Relaxed structures from a DFT study of interstitial O near the interface of amorphous HfO2 on amorphous InGa3Zn2O8

They can include metastable forms and reference structures, such as a clean host or a free molecule. Learned potentials proposed many of the starting structures, and made any amorphous part.

A periodic cell (Ga30Hf40In10O161Zn20, charge -2), relaxed in r2SCAN:
261
Lattice="11 0 0 0 11 0 0 0 25.96" pbc="T T T"
O 6.259 8.386 0.014
Ga 0.827 4.855 0.19
O 0.567 1.318 0.374
Ga 1.786 9.356 0.558
O 4.256 10.969 0.648
O 4.488 5.745 0.714
O 0.538 8.029 0.811
O 10.244 5.852 0.947
O 3.417 8.449 0.908
Zn 4.717 1.878 0.959
In 9.707 2.414 1.105
O 7.679 9.952 1.329
O 1.81 5.505 1.667
O 7.159 5.882 1.713
Zn 7.253 0.841 1.755
Zn 7.051 7.987 1.808
In 9.743 9.843 1.881
O 0.974 10.355 1.936
Zn 5.675 4.571 1.986
Ga 1.355 1.278 2.14
O 3.107 1.996 2.126
O 6.194 2.613 2.083
Ga 4.461 9.758 2.089
Ga 0.516 6.785 2.28
O 0.544 3.024 2.369
O 9.014 7.791 2.361
O 8.897 3.772 2.506
Ga 8.895 5.663 2.524
In 3.457 6.714 2.475
O 9.242 0.893 2.572
Zn 2.586 3.804 2.659
O 5.2 8.057 2.832
O 5.752 0.038 2.961
O 1.711 7.867 3.179
O 4.24 4.775 3.297
O 3.292 10.211 3.439
Zn 7.484 3.033 3.507
O 10.595 5.8 3.55
Zn 4.064 1.019 3.703
Ga 1.459 9.691 3.754
Ga 0.118 4.055 3.882
O 10.313 9.642 4.005
O 1.126 0.777 4.067
O 8.207 6.029 4.313
O 1.863 4.248 4.517
In 9.049 7.959 4.535
Ga 6.627 10.58 4.504
In 10.014 0.784 4.638
Ga 5.455 7.755 4.676
O 7.061 8.812 4.651
O 3.543 6.721 4.753
O 3.712 2.247 5.082
O 10.194 2.962 5.051
O 6.698 3.512 5.103
Ga 3.527 4.817 5.12
O 8.011 0.579 5.248
Ga 7.306 5.134 5.618
O 1.645 9.279 5.586
O 5.978 6.376 5.742
O 5.541 0.182 5.871
In 1.977 1.424 5.943
Ga 2.747 7.888 5.92
Zn 5.224 2.713 6.165
O 4.549 8.575 6.21
O 9.721 7.972 6.497
O 10.953 0.422 6.606
Zn 0.074 9.367 6.738
Ga 10.527 3.446 6.804
O 4.217 4.405 6.795
Ga 7.191 0.496 6.993
O 10.647 5.24 7.068
O 1.245 2.891 7.229
Ga 4.575 10.165 7.219
O 3.07 0.288 7.335
O 8.051 5.118 7.326
Zn 5.805 7.324 7.364
O 2.1 7.172 7.451
O 6.483 2.14 7.574
Ga 9.278 6.551 7.598
O 9.43 2.44 7.874
O 8.603 10.656 7.954
Zn 1.043 5.713 8.212
O 6.19 10.289 8.165
Ga 10.091 0.694 8.304
O 7.487 7.558 8.358
In 7.797 3.458 8.733
Ga 4.268 4.636 8.705
O 0.52 9.828 8.655
O 4.699 6.618 8.789
O 3.626 9.223 8.762
Ga 2.302 10.496 8.846
Zn 1.738 2.721 9.016
Ga 7.703 9.323 8.973
Zn 5.512 1.549 9.142
O 3.83 2.851 9.127
Ga 3.029 7.447 9.059
O 10.354 6.789 9.186
O 2.5 5.421 9.467
O 6.086 4.525 9.553
O 1.886 0.873 9.973
Ga 0.013 8.638 10.044
In 6.411 6.578 10.127
O 10.048 0.94 10.168
O 7.227 1.819 10.195
O 9.193 9.063 10.204
O 4.529 0.449 10.291
O 1.787 7.931 10.349
O 8.902 4.106 10.553
Ga 9.586 5.849 10.636
O 6.61 9.029 10.613
O 1.024 3.349 10.67
In 3.394 2.027 11.09
Ga 8.503 0.791 11.165
O 8.149 6.753 11.242
Zn 0.574 0.403 11.325
Ga 1.854 4.937 11.332
Ga 5.256 10.131 11.263
Zn 7.245 3.325 11.634
O 3.502 4.07 11.644
O 0.083 5.668 11.636
O 5.113 6.689 11.755
Ga 8.165 8.63 11.808
O 0.562 9.5 11.801
In 10.332 3.174 12.064
Ga 2.127 8.404 12.197
O 3.899 9.205 12.245
O 8.625 10.412 12.427
Ga 4.722 5.084 12.465
O 8.342 1.987 12.592
O 2.219 6.553 12.758
O 5.878 10.982 12.787
O 3.09 1.224 12.943
O 0.219 1.454 12.881
O 6.131 4.03 12.953
Zn 5.517 7.94 13.185
O 1.263 3.991 13.293
O 10.148 7.679 13.437
O 7.352 8.205 13.404
Zn 10.336 9.672 13.454
O 9.678 4.439 13.657
Hf 0.144 5.886 13.733
Zn 4.037 10.6 13.707
Hf 1.746 2.234 14.027
Hf 7.303 0.696 14.098
O 2.06 8.617 14.194
O 4.279 5.349 14.29
Zn 8.605 7.383 14.622
Hf 3.125 6.977 14.765
O 5.815 2.05 14.859
Hf 5.593 4.023 15.049
O 4.851 8.046 14.979
O 0.162 10.479 15.004
O 8.545 10.616 15.148
O 8.649 2.226 15.245
O 1.541 5.783 15.266
O 5.84 10.623 15.429
O 3.117 10.857 15.429
O 3.21 2.762 15.511
O 7.221 5.087 15.486
O 10.007 6.031 15.593
O 0.684 1.939 15.739
Hf 9.063 4.165 15.673
Hf 9.897 0.806 16.042
Hf 1.551 9.521 16.042
Hf 4.563 1.093 16.19
O 7.793 7.75 16.317
Hf 6.098 8.91 16.515
O 2.614 7.688 16.655
O 10.939 8.14 16.759
O 10.911 4.056 16.921
Hf 0.6 6.233 17.006
Hf 1.812 3.005 17.143
O 5.396 4.013 17.054
O 8.407 4.354 17.616
O 5.35 7.229 17.559
O 10.06 10.412 17.568
O 5.93 1.263 17.682
Hf 6.812 5.723 17.744
Hf 9.115 8.531 17.761
O 3.459 1.912 17.911
O 9.493 1.852 17.866
O 7.441 9.724 17.947
O 2.178 10.137 17.854
O 2.098 4.877 17.977
O 4.896 9.753 18.029
Hf 3.582 8.151 18.451
O 1.011 1.841 18.615
O 8.17 6.882 18.739
Hf 5.273 2.92 18.819
Hf 9.991 3.671 18.806
O 10.688 5.783 18.839
O 1.585 7.587 19.049
Hf 2.616 0.515 19.316
Hf 10.018 0.477 19.258
Hf 6.362 10.97 19.253
O 6.006 4.878 19.385
O 10.061 8.45 19.578
O 3.76 6.509 19.68
O 6.885 2.167 19.839
Hf 1.718 5.674 19.89
O 4.585 0.97 20.026
O 3.184 9.477 20.139
O 8.78 4.539 20.179
O 0.725 10.813 20.171
O 8.315 10.851 20.162
O 0.654 3.962 20.307
O 4.143 3.48 20.418
Hf 9.404 6.495 20.415
O 9.781 2.15 20.479
Hf 0.892 8.806 20.555
O 6.104 9.764 20.976
Hf 4.703 5.358 21.136
O 2.314 1.647 21.157
Hf 7.646 3.274 21.314
O 0.342 6.795 21.276
O 8.042 7.698 21.352
Hf 0.511 2.364 21.508
O 2.603 5.594 21.724
Hf 8.07 9.643 21.828
Hf 4.32 9.064 21.87
Hf 4.181 2.025 21.976
O 6.596 4.908 21.955
O 5.261 7.198 22.015
O 10.236 9.503 21.955
O 2.235 8.438 22.173
O 9.071 5.645 22.431
O 6.201 2.158 22.522
O 4.18 10.981 22.527
O 4.201 3.986 22.884
Hf 7.199 6.668 22.931
O 8.678 2.801 22.999
O 0.431 3.503 23.135
Hf 1.585 6.75 23.061
O 0.384 0.954 23.228
O 7.182 8.702 23.517
O 8.636 10.771 23.517
Hf 10.633 10.173 23.765
Hf 9.601 4.407 23.91
O 3.124 1.727 24.041
O 0.279 8.209 23.964
O 4.244 8.935 24.016
Hf 7.071 2.199 24.416
O 3.073 6.367 24.39
O 0.275 5.799 24.516
O 5.767 5.97 24.46
Hf 3.881 10.876 24.557
O 6.039 0.311 24.693
Hf 1.217 2.187 24.66
O 8.478 6.537 24.7
Hf 4.098 4.484 24.761
O 1.879 10.295 24.956
O 7.972 3.934 25.089
Hf 7.466 9.961 25.164
O 5.373 3.008 25.394
Hf 10.164 7.376 25.406
Hf 4.6 7.464 25.351
O 10.633 3.5 25.54
O 2.287 3.836 25.463
O 9.578 9.42 25.533
Zn 7.173 5.517 25.81
O 8.178 1.271 25.911

A periodic cell (Ga30Hf40In10O161Zn20, charge -2), relaxed in r2SCAN:
261
Lattice="11 0 0 0 11 0 0 0 25.96" pbc="T T T"
O 6.293 8.4 0.017
Ga 0.855 4.855 0.201
O 0.589 1.314 0.363
Ga 1.807 9.353 0.56
O 4.259 10.982 0.639
O 4.508 5.748 0.721
O 0.584 8.006 0.791
O 10.265 5.847 0.942
O 3.445 8.46 0.909
Zn 4.742 1.881 0.988
In 9.715 2.435 1.095
O 7.704 9.962 1.335
Zn 7.273 0.858 1.75
O 1.828 5.51 1.679
O 7.169 5.893 1.717
Zn 7.068 7.998 1.817
In 9.766 9.851 1.875
O 0.986 10.354 1.927
Zn 5.705 4.576 2.044
Ga 1.369 1.288 2.133
O 3.123 2.001 2.136
O 6.223 2.622 2.106
Ga 4.47 9.773 2.087
O 0.555 3.038 2.345
Ga 0.522 6.788 2.278
O 9.042 7.795 2.344
O 9.267 0.905 2.541
O 8.899 3.773 2.511
Ga 8.897 5.662 2.533
In 3.463 6.734 2.487
Zn 2.607 3.807 2.669
O 5.205 8.069 2.843
O 5.752 0.049 2.925
O 1.71 7.886 3.161
O 4.238 4.811 3.312
O 3.302 10.22 3.44
O 10.594 5.811 3.547
Zn 7.533 2.989 3.567
Zn 4.075 1.02 3.737
Ga 1.473 9.703 3.752
Ga 0.117 4.063 3.862
O 1.128 0.793 4.047
O 10.302 9.662 4.003
O 8.194 6.052 4.307
O 1.855 4.239 4.514
In 9.048 7.97 4.518
Ga 6.645 10.608 4.462
In 10.004 0.806 4.608
O 7.075 8.847 4.624
Ga 5.46 7.806 4.691
O 3.498 6.755 4.768
O 10.168 2.978 5.009
O 3.704 2.271 5.086
O 6.652 3.582 5.079
Ga 3.492 4.876 5.123
O 7.963 0.724 5.152
Ga 7.284 5.18 5.625
O 1.627 9.283 5.577
O 5.954 6.419 5.748
O 5.537 0.171 5.82
In 1.949 1.483 5.923
Ga 2.726 7.905 5.969
Zn 5.181 2.83 6.169
O 4.529 8.593 6.22
O 9.676 7.996 6.485
O 10.92 0.445 6.556
Zn 0.03 9.389 6.681
Ga 10.43 3.471 6.775
O 4.158 4.486 6.804
Ga 7.136 0.607 6.932
O 10.613 5.264 7
O 1.151 2.912 7.214
Ga 4.551 10.193 7.191
O 3.051 0.307 7.282
O 8.017 5.163 7.332
Zn 5.663 7.277 7.408
O 2.066 7.204 7.499
O 6.409 2.213 7.555
Ga 9.256 6.563 7.569
O 9.285 2.433 7.749
O 8.521 10.68 7.831
Ga 10.002 0.731 8.21
Zn 1.001 5.726 8.159
O 6.095 10.453 8.191
O 7.347 7.623 8.355
O 0.494 9.843 8.57
Ga 4.226 4.671 8.733
In 7.749 3.487 8.801
O 3.546 9.217 8.755
Ga 2.261 10.503 8.776
O 4.598 6.647 8.895
Ga 7.59 9.4 8.919
Zn 1.698 2.746 8.976
Zn 5.389 1.519 9.054
O 3.758 2.888 9.089
O 10.355 6.83 9.126
Ga 2.914 7.485 9.176
O 6.031 4.56 9.508
O 2.402 5.436 9.481
O 1.855 0.881 9.869
Ga 10.931 8.687 9.922
O 10.007 1.004 10.065
O 7.157 1.802 10.139
In 6.426 6.566 10.126
O 9.15 9.139 10.054
O 4.471 0.521 10.346
O 9.119 4.109 10.299
O 1.595 7.921 10.466
Ga 9.64 5.835 10.567
O 6.655 9.215 10.627
O 1.172 3.21 10.767
Ga 8.476 0.831 11.092
In 3.277 2.075 11.082
O 8.232 6.805 11.144
Zn 0.561 0.475 11.193
Ga 1.886 4.922 11.306
Ga 5.427 10.411 11.406
O 3.558 4.119 11.614
O 0.068 5.46 11.647
Ga 8.213 8.698 11.687
O 0.314 9.62 11.773
Zn 6.619 2.594 11.861
O 5.323 6.613 11.873
In 10.249 3.159 11.975
O 8.607 10.467 12.32
Ga 1.25 8.126 12.445
O 6.178 0.677 12.539
O 8.447 2.061 12.517
Ga 4.813 5.032 12.527
O 4.466 9.306 12.467
O 2.151 6.448 12.778
O 2.99 1.115 12.898
O 0.144 1.362 12.893
O 5.944 3.742 13.151
Zn 5.746 7.999 13.206
O 1.286 3.838 13.361
O 10.638 7.53 13.386
O 7.63 8.199 13.364
Zn 10.265 10.45 13.374
Zn 3.433 10.319 13.642
O 9.637 4.325 13.685
Hf 0.218 5.597 13.793
Hf 1.744 2.105 14.088
O 2.142 8.709 14.087
Hf 7.34 0.833 14.186
O 4.23 5.331 14.292
Zn 9.021 7.629 14.553
Hf 3.155 6.986 14.678
O 4.952 7.892 14.99
O 0.234 10.512 15.049
O 8.725 10.678 14.992
O 5.769 1.91 15.128
Hf 5.225 3.828 15.217
O 8.602 2.22 15.31
O 1.616 5.777 15.303
O 6.051 10.462 15.287
O 3.178 2.921 15.486
O 3.022 10.881 15.453
Hf 8.845 4.214 15.611
O 6.983 4.952 15.607
O 10.011 5.966 15.566
O 0.712 1.908 15.82
Hf 9.942 0.841 16.097
Hf 1.5 9.468 16.133
O 7.998 7.851 16.194
Hf 4.703 0.606 16.339
Hf 6.192 8.751 16.408
O 2.686 7.726 16.595
O 10.948 8.086 16.77
O 10.966 4.04 16.943
Hf 0.586 6.147 16.998
Hf 1.877 2.99 17.163
O 5.258 4.024 17.227
O 8.438 4.336 17.627
O 5.46 7.22 17.637
O 4.773 9.805 17.589
O 10.047 10.395 17.577
O 6.046 1.195 17.762
Hf 6.777 5.583 17.821
Hf 9.102 8.509 17.805
O 3.505 1.8 17.885
O 9.525 1.84 17.9
O 2.112 10.111 17.903
O 2.136 4.865 17.979
O 7.385 9.632 18.029
Hf 3.635 8.127 18.407
O 1.047 1.794 18.65
O 8.191 6.836 18.715
Hf 10.045 3.658 18.799
Hf 5.277 2.813 18.876
O 10.735 5.776 18.862
O 1.665 7.578 19.052
Hf 2.675 0.489 19.344
Hf 10.149 0.479 19.27
Hf 6.54 0.013 19.358
O 6.111 4.739 19.504
O 3.824 6.441 19.649
O 10.101 8.412 19.602
O 6.962 2.105 19.892
Hf 1.778 5.662 19.886
O 4.657 0.948 20.038
O 3.401 9.452 20.058
O 8.837 4.512 20.185
O 0.811 10.761 20.214
O 8.447 10.832 20.19
O 0.722 3.949 20.296
Hf 9.436 6.469 20.418
O 9.861 2.127 20.491
O 4.151 3.447 20.451
Hf 0.906 8.76 20.556
O 6.202 9.782 21.014
O 2.362 1.615 21.159
Hf 4.727 5.333 21.17
Hf 7.66 3.306 21.327
O 0.381 6.771 21.287
O 8.085 7.685 21.357
Hf 0.57 2.373 21.517
O 2.65 5.595 21.73
Hf 4.394 9.056 21.861
Hf 8.164 9.624 21.865
Hf 4.205 2.019 22.026
O 6.614 4.905 22.023
O 5.309 7.192 22.005
O 10.301 9.476 21.984
O 2.301 8.431 22.12
O 9.101 5.633 22.423
O 6.219 2.16 22.534
O 4.217 10.968 22.527
O 4.222 3.987 22.914
Hf 7.242 6.666 22.945
O 8.69 2.819 23.002
O 0.461 3.511 23.14
Hf 1.635 6.755 23.067
O 0.43 0.958 23.23
O 7.252 8.696 23.536
O 8.704 10.768 23.534
Hf 10.707 10.173 23.792
Hf 9.626 4.412 23.922
O 3.155 1.716 24.036
O 0.342 8.205 23.971
O 4.28 8.923 24.015
Hf 7.089 2.202 24.425
O 3.113 6.371 24.395
O 0.316 5.795 24.512
O 5.806 5.979 24.477
Hf 3.908 10.859 24.557
O 6.065 0.304 24.688
Hf 1.247 2.196 24.665
O 8.525 6.497 24.698
Hf 4.131 4.494 24.797
O 1.894 10.281 24.945
O 8.016 3.914 25.126
Hf 7.509 9.978 25.176
O 5.401 3.004 25.407
Hf 10.203 7.369 25.403
Hf 4.639 7.467 25.37
O 10.668 3.5 25.537
O 2.321 3.835 25.477
O 9.626 9.413 25.543
Zn 7.203 5.501 25.823
O 8.199 1.253 25.898

A periodic cell (Ga30Hf40In10O161Zn20, charge -2), relaxed in r2SCAN:
261
Lattice="11 0 0 0 11 0 0 0 25.96" pbc="T T T"
O 6.257 8.393 0.014
Ga 0.825 4.85 0.194
O 0.567 1.314 0.374
Ga 1.778 9.358 0.56
O 4.237 10.972 0.642
O 4.482 5.74 0.716
O 0.531 8.029 0.8
O 10.238 5.848 0.938
O 3.411 8.451 0.908
Zn 4.717 1.873 0.979
In 9.701 2.42 1.102
O 7.68 9.956 1.324
Zn 7.251 0.846 1.745
O 1.803 5.508 1.668
O 7.147 5.886 1.713
Zn 7.044 7.991 1.813
In 9.74 9.841 1.88
O 0.963 10.354 1.937
Zn 5.681 4.569 2.026
Ga 1.349 1.28 2.145
O 3.103 1.993 2.138
O 6.197 2.612 2.092
Ga 4.445 9.762 2.087
Ga 0.499 6.787 2.271
O 0.539 3.03 2.354
O 9.012 7.793 2.354
O 8.878 3.768 2.503
Ga 8.879 5.657 2.525
In 3.44 6.722 2.487
O 9.241 0.894 2.553
Zn 2.588 3.803 2.666
O 5.182 8.06 2.84
O 5.734 0.037 2.933
O 1.69 7.875 3.162
O 4.226 4.798 3.308
O 3.28 10.21 3.442
Zn 7.504 2.986 3.543
O 10.577 5.802 3.541
Zn 4.056 1.01 3.731
Ga 1.45 9.69 3.758
Ga 0.109 4.06 3.867
O 10.285 9.65 4.011
O 1.109 0.776 4.065
O 8.182 6.038 4.302
O 1.848 4.246 4.511
In 9.035 7.957 4.533
Ga 6.624 10.588 4.47
In 9.99 0.787 4.63
O 7.053 8.823 4.632
Ga 5.437 7.783 4.688
O 3.488 6.739 4.768
O 10.171 2.959 5.013
O 3.687 2.25 5.091
O 6.646 3.54 5.08
Ga 3.494 4.852 5.128
O 7.957 0.673 5.179
Ga 7.272 5.15 5.603
O 1.607 9.268 5.585
O 5.938 6.383 5.732
O 5.519 0.151 5.835
In 1.946 1.436 5.942
Ga 2.711 7.892 5.968
Zn 5.179 2.769 6.174
O 4.518 8.569 6.227
O 9.676 7.982 6.503
O 10.911 0.45 6.608
Zn 0.018 9.393 6.714
Ga 10.483 3.47 6.761
O 4.175 4.447 6.806
Ga 7.119 0.544 6.949
O 10.634 5.266 6.954
O 1.201 2.915 7.214
Ga 4.56 10.162 7.218
O 3.056 0.272 7.299
O 8.031 5.12 7.299
Zn 5.684 7.254 7.39
O 2.072 7.173 7.5
O 6.418 2.166 7.562
Ga 9.254 6.535 7.575
O 9.353 2.488 7.806
O 8.544 10.663 7.836
Zn 1.007 5.693 8.157
O 6.135 10.356 8.181
Ga 9.969 0.76 8.264
O 7.391 7.558 8.319
O 0.543 9.773 8.595
In 7.744 3.49 8.732
Ga 4.253 4.649 8.729
O 3.567 9.189 8.786
Ga 2.284 10.477 8.8
O 4.612 6.631 8.873
Ga 7.657 9.332 8.891
Zn 1.761 2.712 8.973
O 3.808 2.861 9.128
Zn 5.458 1.581 9.168
O 10.342 6.68 9.153
Ga 2.935 7.455 9.158
O 6.063 4.589 9.522
O 2.435 5.356 9.453
O 1.852 0.857 9.882
Ga 10.978 8.615 9.934
O 9.189 9.002 10.011
O 9.872 0.971 10.116
In 6.417 6.629 10.135
O 7.161 1.954 10.18
O 4.49 0.451 10.322
O 8.901 4.075 10.537
O 1.607 7.77 10.455
Ga 9.621 5.781 10.64
O 6.684 9.088 10.589
O 1.179 3.17 10.764
Zn 0.457 0.412 11.107
In 3.307 1.997 11.11
Ga 8.262 0.808 11.218
O 8.217 6.756 11.201
Ga 1.91 4.88 11.268
Ga 5.438 10.302 11.347
Zn 7.315 3.376 11.687
O 3.552 4.049 11.659
O 0.088 5.366 11.653
Ga 8.265 8.655 11.692
O 0.419 9.555 11.713
O 5.255 6.63 11.851
In 10.373 3.066 12.063
O 8.809 10.367 12.261
O 6.474 0.432 12.371
Ga 1.289 8.062 12.434
O 4.459 9.256 12.447
Ga 4.805 5.023 12.488
O 8.509 2.051 12.598
O 2.171 6.383 12.796
O 3.113 1.082 12.948
O 0.239 1.251 12.879
O 6.174 3.95 13.061
Zn 5.754 7.973 13.215
O 10.644 7.484 13.333
Zn 10.364 10.372 13.342
O 1.289 3.745 13.425
O 7.628 8.188 13.367
O 9.681 4.3 13.72
Zn 3.497 10.254 13.682
Hf 0.258 5.573 13.799
Hf 1.776 1.999 14.116
O 2.139 8.661 14.096
Hf 7.293 0.873 14.153
O 4.245 5.283 14.293
Zn 8.975 7.552 14.559
Hf 3.17 6.961 14.702
O 5.758 2.027 14.962
O 4.939 7.908 14.996
Hf 5.513 3.992 15.133
O 0.157 10.463 15.063
O 8.585 10.706 15.053
O 8.58 2.259 15.323
O 1.636 5.738 15.333
O 5.866 10.579 15.281
O 2.981 10.847 15.46
O 3.208 2.672 15.551
O 7.142 5.072 15.597
O 10.043 6.018 15.553
Hf 8.994 4.2 15.696
O 0.654 1.883 15.816
Hf 9.87 0.822 16.101
Hf 1.48 9.462 16.136
Hf 4.556 0.917 16.217
O 7.93 7.886 16.194
Hf 6.14 8.882 16.426
O 2.669 7.72 16.607
O 10.935 8.095 16.779
O 10.902 4.052 16.92
Hf 0.605 6.183 17.022
O 5.32 4.042 17.139
Hf 1.816 2.967 17.163
O 5.438 7.259 17.611
O 10.031 10.397 17.584
O 5.942 1.249 17.677
O 8.41 4.338 17.669
Hf 6.785 5.655 17.811
Hf 9.082 8.521 17.776
O 4.804 9.822 17.793
O 3.444 1.849 17.934
O 9.477 1.839 17.907
O 2.073 10.118 17.902
O 2.1 4.835 17.994
O 7.393 9.688 17.972
Hf 3.626 8.14 18.42
O 0.992 1.83 18.655
O 8.18 6.865 18.715
Hf 5.246 2.869 18.843
Hf 10.01 3.658 18.831
O 10.704 5.763 18.855
O 1.624 7.554 19.021
Hf 2.625 0.496 19.349
Hf 10.05 0.466 19.285
Hf 6.399 10.989 19.266
O 6.049 4.798 19.462
O 10.085 8.424 19.584
O 3.794 6.469 19.661
O 6.892 2.122 19.841
Hf 1.748 5.653 19.896
O 4.6 0.952 20.028
O 3.257 9.453 20.094
O 8.805 4.527 20.21
O 0.742 10.791 20.214
O 8.335 10.837 20.16
O 0.671 3.953 20.327
O 4.128 3.46 20.439
Hf 9.42 6.489 20.426
O 9.793 2.133 20.498
Hf 0.905 8.775 20.528
O 6.114 9.753 20.951
O 2.325 1.623 21.162
Hf 4.708 5.341 21.166
Hf 7.628 3.272 21.308
O 0.364 6.785 21.269
O 8.037 7.685 21.338
Hf 0.523 2.351 21.519
O 2.623 5.595 21.733
Hf 8.081 9.629 21.828
Hf 4.34 9.052 21.867
Hf 4.178 2.019 22.008
O 6.604 4.899 21.996
O 5.269 7.188 22.013
O 10.231 9.481 21.954
O 2.253 8.435 22.142
O 9.094 5.67 22.442
O 6.197 2.149 22.519
O 4.191 10.968 22.525
O 4.205 3.982 22.903
Hf 7.209 6.666 22.942
O 8.668 2.812 22.987
O 0.433 3.495 23.139
Hf 1.597 6.755 23.066
O 0.385 0.949 23.231
O 7.181 8.702 23.509
O 8.638 10.768 23.508
Hf 10.636 10.165 23.76
Hf 9.605 4.403 23.907
O 3.125 1.716 24.03
O 0.294 8.206 23.957
O 4.243 8.923 24.015
Hf 7.066 2.2 24.418
O 3.075 6.366 24.395
O 0.282 5.794 24.511
O 5.769 5.973 24.467
Hf 3.878 10.861 24.557
O 6.035 0.308 24.691
Hf 1.219 2.181 24.667
O 8.472 6.537 24.708
Hf 4.101 4.486 24.786
O 1.874 10.29 24.951
O 7.978 3.929 25.093
Hf 7.468 9.964 25.162
O 5.373 3 25.399
Hf 10.167 7.37 25.397
Hf 4.601 7.462 25.365
O 10.634 3.496 25.535
O 2.289 3.827 25.469
O 9.578 9.414 25.518
Zn 7.171 5.507 25.816
O 8.177 1.265 25.896
